r²SCANh gives MoHgBa2O6 [I4/m] a heat of formation of -2.3 eV/atom.